Simulation summary

According to vdW-DF-C09, the potassium tungsten silver bromide K₂WAgBr₆ [Fm3̄m, no. 225] (at 4 GPa) has a density of states within about 0.2 eV of the Fermi energy of 1.029 states/eV per atom.